First-principles data

formula, symmetry, case, method, result
In2CN, R-3m, -, PET-OMat-S (machine-learned potential), atomic volume 13.6 Å3/atom
Mo2SSe3, -, sheet, DFT-HSE06, calculated Eg^dir 1.924 eV